Computed values

Crystal & Case & Theory & Remark & Total electron impact ionisation cross-section at 50 eV [Å²] & Total electron impact ionisation cross-section at 70 eV [Å²] & Total electron impact ionisation cross-section at 100 eV [Å²] & Total electron impact ionisation cross-section at 200 eV [Å²] & Total electron impact ionisation cross-section at 500 eV [Å²] & Total electron impact ionisation cross-section at 1000 eV [Å²] \\
\hline
gaseous Nb(NtBu)Br & name: bromo(tert-butylimido)niobium & binary-encounter-Bethe (BEB) theory on G0W0 levels//ωB97X-D3(BJ) & not checked against measurements & 24.0 & 24.7 & 23.6 & 18.2 & 10.5 & 6.31 \\
gaseous Ni(CO)3(py) & name: tricarbonyl(pyridine)nickel & binary-encounter-Bethe (BEB) theory on G0W0 levels//ωB97X-D3(BJ) & not checked against measurements & 23.7 & 26.1 & 26.5 & 22.7 & 14.4 & 9.02 \\
gaseous BH(NEt2) & name: (diethylamido)hydridoboron & binary-encounter-Bethe (BEB) theory on G0W0 levels//ωB97X-D3(BJ) & not checked against measurements & 15.5 & 16.4 & 15.8 & 12.4 & 7.24 & 4.37 \\
gaseous GeHMe2 & name: hydridodimethylgermanium & binary-encounter-Bethe (BEB) theory on G0W0 levels//ωB97X-D3(BJ) & not checked against measurements & 10.7 & 10.9 & 10.2 & 7.73 & 4.36 & 2.60 \\